Calculated properties

With HSE06, we obtain for a neutral Zn vacancy (site 5 of 5) in Cd1 S4 Te2 Zn5 (P3m1, #156) (periodic cell with 36 atoms) a calculated largest eigenvalue gap in the neighborhood of the Fermi level of 1.750 eV and a calculated E_gap (HOMO-LUMO) of 0.000 eV. With HSE06, we obtain for an As-for-Te substitution in F2 Ra2 Te1 (I4/mmm, #139) (1 out of 5) (remark: doubtful: the cell's symmetry or starting geometry may have kept it from a lower structure) a substitution energy of 2.9 eV. With r2SCAN, we obtain for a (0001) film of Rh2In3 (about 11 Å thick) a workfunction of 4.4 eV. Calculations on the Ga2 Ru2 Sc1(100) surface (P4/mbm, #127) (t_film = 10.6 Å) with MACE-MPA-0 (machine-learned potential) yield a surface energy of 1.9 J/m^2. Calculations on the Ni1 P2 Si1(11-20) surface (P3m1, #156) (t_film = 8.6 Å) with HSE06 yield a workfunction of 5.2 eV. Calculations on the Ag3 La1 Zn2(10-10) surface (P6_3/mmc, #194) (t_film = 11.8 Å) with HSE06 (remark: doubtful: it includes the strain energy of another functional's geometry) yield a surface energy of 1.0 J/m^2. With HSE06, we obtain for the (010) surface of Cd4HgSeTe4 (Cm) (9.1 Å film) a calculated E_g of 2.0 eV. Calculations on the Pd1 Rh2 Ru1(11-20) surface (R-3m, #166) (t_film = 4.0 Å) with r2SCAN yield a surface energy of 2.5 J/m^2. With WC, we obtain for Cd8 O2 S1 Se5 (P1, #1) (remark: doubtful: it includes the strain energy of another functional's geometry) a formation energy from the elements of -0.7 eV per atom. With HISS, we obtain for the Fe1 Nb8(010) surface (Fmmm, #69) (t_film = 19.4 Å) a density of states within about 0.2 eV of the Fermi energy of 0.728 states/eV per atom. With HSE06, we obtain for the Ag2 Ge1 Hg1 S2 Se2(110) surface (Fmm2, #42) (t_film = 5.8 Å) a calculated smallest direct gap of 2.182 eV. Calculations on NaGeSbTe3 (Cm) with PBEsol yield a unit-cell parameter a of 7.389 Å, a lattice constant b of 4.256 Å, a c-axis lattice parameter of 11.09 Å, a density of 5.714 g/cm^3, a mean nearest-neighbour distance of 3.016 Å and an average distance from Sb to its 6 nearest neighbors of 3.048 Å. Measurements on Ge0.5Na0.5Sb0.5Te1.5 (alloy, cubic, Fm-3m) find a density of 5.64 g/cm³ (calculated from lattice parameters; quenched, metastable).